C-doped Σ9 (221)[1-10] symmetric tilt grain boundary in bcc Mo, boundary loaded with 1.12 solute atoms per nm² by RPBE (remark: the same calculation in r2SCAN missed its lab check) → segregation energy at the most stable site, relative to the most stable site in bulk Mo (negative = bound) -2.04 eV
monoclinic HfO2 (P21/c), F on O's site next to a vacancy of O, charge 0, spin 1/2, on the O site with 4 Hf at a mean 2.20 Å and the O site with 3 Hf at a mean 2.08 Å, about C1 symmetry, nucleus: Hf with 6 O at 2.04 to 2.25 Å, 3.29 Å from the atom with the most spin by PBEsol on HSE06 geometries (remark: hardly checked against measurements for such a metal; the orbital term is left out, and may be large; the isotropic part lacks core polarization) → isotropic hyperfine coupling constant of ¹⁷⁷Hf 31.9 MHz, dipolar ¹⁷⁷Hf hyperfine coupling constant T (A∥ = a_iso + 2T) 3.89 MHz
periclase (MgO), B–F complex (B_Mg–F_O), charge state +1, Cs symmetry by DFT (r2SCAN) → mean B–O distance (defect B to 3 O neighbours) 1.541 Å, length of the shortest F–Mg bond at the defect center 2.000 Å, net spin magnetic moment 1 Bohr magnetons
gaseous Ru(allyl)Br, name: (allyl)bromoruthenium by binary-encounter-Bethe (BEB) theory on Hartree-Fock orbitals with an ωB97M-V threshold (remark: not checked against measurements; Hartree-Fock's electronic state may differ from DFT's) → electron-impact ionization rate constant (Maxwellian EEDF, Te = 2 eV) 6.6e-16 m³/s, electron-impact ionization rate constant (Maxwellian EEDF, Te = 3 eV) 4.6e-15 m³/s, electron-impact ionization rate constant (Maxwellian EEDF, Te = 5 eV) 2.6e-14 m³/s, electron-impact ionization rate constant (Maxwellian EEDF, Te = 10 eV) 1.2e-13 m³/s
gaseous SnH(NH2)3⁻, doublet, anion of: triamidohydridotin by ωB97X-D3(BJ) (remark: the ion is at best metastable) → Hirshfeld partial charge on tin 0.17 e, charge from Hirshfeld population analysis on the lone H bound to the central Sn -0.19 e, stockholder (Hirshfeld) charge on each amido group -0.33 e, Hirshfeld spin population on the Sn atom 0.54, Hirshfeld Nα − Nβ for the terminal H on the central Sn 0.19, Hirshfeld spin population per amido ligand (lowest value) 0.02
cyclo[CH2CH2CH2CH2CH2CH2]* on Si-terminated Mo5Si3(110) by rev-vdW-DF2 → adsorbate C–C bond length 1.53 Å
additional ruthenium atom in the amorphous Si2N2O matrix, most stable site in each amorphous cell, cell-averaged by PBEsol on r2SCAN geometries (remark: not checked against measurements; a learned potential made the glass; the guest binds to a flaw of the glass in some cells; this method may prefer other sites; inside a band) → trap level Et − Ev (3+/2+) -1.13 eV
the gas-phase dissociative electron attachment e⁻ + WF2Cl2 → WF2Cl⁻ + Cl by CCSD(T)//ωB97X-D3(BJ) (remark: not checked against measurements) → thermochemical threshold at 0 K 2.22 eV
organosilicate glass (SiCOH) with 25% of the bridging O atoms replaced by CH2 (Si32C16O48H32 supercell), reaction Si-O + HCl → Si-Cl + H-O of one molecule with one Si-O bond, r(Si–O) = 1.63 Å, θ(Si–O–Si) = 148°, one bond selected for low E_product, attacked Si CN = 3 (O) + 1 (C), leaving O CN = 2 (Si) by rev-vdW-DF2 on r2SCAN+rVV10 geometries (remark: barely checked against measurements; the glass is a bond-switching model; probably about 0.2 eV too low, to judge by coupled cluster on molecules) → E(TS) − E(free molecule) − E(empty glass) 1.45 eV, E_act with respect to the molecule's most favorable state next to the bond 1.56 eV
Zr2Si (zirconium silicide) (I4/mcm), nitrogen displaced off-center from the silicon lattice site by DFT (r2SCAN) (remark: not checked against measurements) → defect formation energy relative to the lowest-energy N site at the Zr-rich limit where a native defect becomes spontaneous 0.00 eV, defect formation energy relative to the lowest-energy N site at the Si-rich limit where a native defect becomes spontaneous 3.75 eV, ΔEf relative to the most stable N site (midpoint chemical potentials) 1.75 eV
a-ZrSiO4, reaction Si-O + H2O → Si-OH + H-O of one molecule with one Si-O bond, in the product formed at one bond taken as typical, 1.58 Å long, attacked Si 4-fold coordinated by O, leaving O attached to 1 Si and 1 Zr at 140° from the bond by r2SCAN+rVV10 (remark: a learned potential made the glass; other bonds change too; the attacked bond doesn't fully break) → QTAIM charge of the attacked Si center 3.25 e, leaving O Bader charge -1.40 e, Bader charge of the molecule-derived O -1.41 e, transferred-H Bader charge 0.64 e
beta-Ga2O3 (C2/m), N–vacancy complex (N_O–v_O), charge -1, on the O site with 3 Ga at 1.84 to 1.94 Å and the O site with 4 Ga at 1.87 to 2.07 Å, atom: Ga with 4 O at 1.92 to 2.12 Å and 1 N at 1.94 Å, 1.9 Å from the defect by r2SCAN ΔSCF (remark: such values missed their lab check, which had only other elements) → Ga 2p binding energy shift with respect to the corresponding site in the pristine bulk -0.50 eV, Ga 2p BE shift referenced to the mean over Ga sites in the pristine host -0.55 eV, initial-state Ga 2p binding-energy shift with respect to the corresponding site in the pristine crystal -0.20 eV, final-state contribution to the Ga 2p core-level shift relative to the same site in the perfect crystal -0.30 eV
regular Si-N bond near the interface of nitrided SiO2 on 4H-SiC(11-20), 0.8 Å into the 4H-SiC from interface 1, total charge 0, reaction: among the atoms of Si-N + HF, a step that breaks F-H and forms Si-F and N-H by HISS (remark: one path at one site in one model; a more direct path may be much lower; not checked against measurements) → activation energy of the forward reaction 1.62 eV, activation energy of the reverse reaction 1.19 eV
an extra Ca atom in organosilicate glass (SiCOH) with one methyl group to three Si, mean over cells' lowest sites by HSE06 on r2SCAN geometries (remark: not checked against measurements; the glass is a bond-switching model) → trap level Et − Ev (2+/0) 4.35 eV
ordered Ge0.25Si0.75 (P-4m2), Cr interstitial (Cr_i), atomically ordered alloy by DFT (r2SCAN) (remark: a lower state may be missing) → number of unpaired electrons in the +1 charge state 5, number of unpaired electrons in the 0 charge state 4, Cr site-projected magnetic moment inside the PAW augmentation sphere, defect charge +1 3.38 Bohr magnetons, Cr site-projected magnetic moment inside the PAW augmentation sphere, defect charge 0 3.12 Bohr magnetons
polar Pca2₁ phase of Hf0.5Zr0.5O2 with 12.5 cat.% Sb and compensating vacancies on 3.12% of O sites, cell relaxed to zero stress, single Hf14Zr14Sb4O62 SQS, all units switched together through Pbcm, oxygen penetrating the cation planes by DFT-PBEsol (remark: the same calculation in r2SCAN+rVV10 missed its lab check; real films switch at far lower fields) → intrinsic switching field from the maximum slope of the energy path, forward 17.3 MV/cm, intrinsic Ec from the steepest slope of the path (backward) 13.6 MV/cm
amorphous InGaZnO4, Ga atom (neighbours O at 1.81, 1.84 and 1.96 Å; nearest metal Ga at 2.98 Å; 1.98 Å from the defect) with the most spin in its sphere at an O vacancy (charge +1; the missing O was bonded to 1 In, 2 Ga and 1 Zn; nearest metals Ga at 2.0 Å, In at 2.4 Å, Ga at 2.5 Å, Ga at 2.8 Å and Zn at 2.9 Å) by DFT (r2SCAN) (remark: not checked against measurements; a learned potential made the glass; it may ionize in a larger cell; this method's Ga and In couplings were 30 to 70% too small in two measured radicals; the isotropic part lacks core polarization; this form is never the stable one in HSE06) → ⁶⁹Ga isotropic HFC constant 2269 MHz, gallium-69 principal hyperfine value of least magnitude 2206 MHz, intermediate-magnitude principal value of the ⁶⁹Ga hyperfine tensor 2208 MHz, ⁶⁹Ga hyperfine tensor eigenvalue of greatest magnitude 2395 MHz
SiH3(NiPr2) on a Si(100)-(2×1) slab whose dimer atoms each carry one H, molecular adsorbate, areal density 0.85 nm⁻² by r2SCAN+rVV10 → substrate deformation energy E_def,sub 0.01 eV, ΔE_def of the adsorbate 0.00 eV, adsorbate-slab interaction energy, excluding deformation energies -0.44 eV, nonlocal dispersion contribution to the adsorption energy -0.35 eV
interstitial H near the interface of amorphous HfO2 on amorphous In2O3, 0.5 Å into the amorphous HfO2 from interface 2, bonded to 1 O at charge +1, bonded to 2 In at charge -1 by hybrid DFT (HSE06) (remark: one site in one model; one charge is only metastable; its depth differs with its charge; this method missed its lab check; includes rebonding) → vertical defect level above the valence band edge of amorphous In2O3, charge state 0 to +1 0.71 eV, reorganisation energy released in charge state +1 after vertical charge transition from 0 4.72 eV, mass-weighted distortion ΔQ (+1/0) 7.4 amu^½ Å
bare cubic TaN(100), distorted, C atom (bonded to H and 2 C, and to Ta of the surface) of intact adsorbed hexafluoroacetylacetone (enol), coverage 0.65 per nm² by RPBE ΔSCF on r2SCAN+rVV10 geometries (remark: its lab check passed, but had no case like this; the thin slab distorts; the surface is metastable, as it has a lower form; the slab is probably too thin, so it may be 0.4 eV off) → C 1s BE (vs. EF, one-point calibration to experiment) 284.86 eV
amorphous Si:H at 10 at.% H concentration (cell composition H12Si108), one H2 molecule, static structure, most stable location in one simulation box, center-to-nearest-atom distance in undisturbed glass: 2.32 Å, shortest H···H contact: 2.17 Å by r2SCAN+rVV10 (remark: a learned potential made the glass) → ω_harm of the guest (highest mode, fixed host) 4280 1/cm, harmonic wavenumber ν̃ of the 2nd highest guest mode in a rigid glass matrix 380 1/cm, 3rd highest harmonic frequency from the guest-only partial Hessian 210 1/cm, 4th highest harmonic normal-mode frequency of the gas species with the glass network fixed 190 1/cm, 5th highest harmonic normal-mode frequency of the gas species with the glass network fixed 130 1/cm
amorphous In-Ga-Zn oxide (In:Ga:Zn = 2:1:3), O atom (bonded to 1 In and 3 Zn at 1.96 to 2.14 Å), defect-free, quenched sample 1 by HSE06 on r2SCAN geometries (remark: such values missed their lab check; a learned potential made the glass) → ¹⁷O NMR quadrupolar coupling parameter C_Q -2.14 MHz
the gas-phase reaction ZnCl(OEt) → Zn(OEt) + Cl by PBE0-D3(BJ) → DH_298 (bond dissociation enthalpy) 431.0 kJ/mol, ΔrS(298 K, 1 bar) 131 J/(mol K)
scission of the B–O bond in the borosilicate glass model cluster BF2-OSi(OH)3 by aqueous HF2⁻, 3 additional explicit H₂O, etchant at 1 mol L⁻¹, associative reaction path by ωB97M-V/SMD//B3LYP-D4 (remark: this method missed its lab check; rough, as its top isn't a saddle; a lower path may exist) → gas-phase electronic contribution to ΔG‡ at 25 °C 149.6 kJ/mol, continuum solvation component of the Gibbs free energy barrier at 25 °C -23.0 kJ/mol, zero-point energy contribution to the Gibbs free energy of activation at 25 °C -6.1 kJ/mol, thermal enthalpy component of the free energy barrier at 25 °C 4.6 kJ/mol, −TΔS‡ at 25 °C -12.7 kJ/mol